DFT results

rhombohedral Ba<sub>3</sub>SrRhO<sub>6</sub> (barium strontium rhodium oxide) [R-3c, #167] was studied in HSE06, where its electronic permittivity equals 4.48, its refractive index equals 2.12, its birefringence equals 0.021, its reflectance below the gap equals 0.128 and its electronic polarisability equals 23.6 Å³ per formula unit.

Gd3FeO6 [Cmc21] (at 600 K) was studied in r²SCAN+U, where its cubic forces at classical thermal displacements percent of harmonic equals 23, its four phonon percent of heat carrying phonons scattering equals 10 and its tunnelling percent of conductivity equals 21.

cubic Mg<sub>4</sub>B<sub>6</sub>O<sub>12</sub>S [I-43m, #217] (at a temperature of 600 K) was studied in r2SCAN, where its frequency below which heat is carried (50%) equals 86 cm-1 and its frequency below which heat is carried (90%) equals 451 cm-1.

Within r²SCAN+U, monoclinic Mn<sub>2</sub>CrO<sub>4</sub> (manganese chromium oxide) [C2/c, #15] (at a temperature of 600 K) is found to have a lattice thermal conductivity of 8.1 W/(m K), an isotopically pure lattice thermal conductivity of 8.1 W/(m K), a lattice thermal conductivity in 100 nm grains of 5.6 W/(m K), a lattice thermal diffusivity of 2.3 mm²/s, an isochoric heat capacity of 3.50 MJ/(m³ K) and a heat capacity weighted anharmonic linewidth percent of frequency of 2.4.

Within HSE06 + SOC, Li7Ge2 [Cmmm] is found to have a undoped Seebeck coefficient with scattering by density of states (300 K) of 2 μV/K, a undoped Seebeck coefficient with scattering by density of states (600 K) of 6 μV/K and a undoped Seebeck coefficient with scattering by density of states (900 K) of 8 μV/K.

In3AsP2 [Cc] was studied in r²SCAN and r²SCAN+rVV10, where its refractive indices for light polarised (at θ = 73° from z and φ = 0° from x) equals 3.238, its refractive indices for light polarised (along b) equals 3.238 and its refractive indices for light polarised (at θ = 17° from z and φ = 180° from x) equals 3.239.

Within r2SCAN, hexagonal Li<sub>3</sub>Sb is found to have a rms displacement along one axis at 298 K (Li) of 0.166 Å and a rms displacement along one axis at 298 K (Sb) of 0.099 Å.

Within r²SCAN+U, rhombohedral Sr<sub>3</sub>FeScO<sub>6</sub> (strontium iron scandium oxide) [R-3c, #167] (at a temperature of 300 K) is found to have a lattice thermal conductivity (a) of 4.3 W/(m K), a lattice thermal conductivity (b) of 4.3 W/(m K) and a lattice thermal conductivity (c) of 9.3 W/(m K).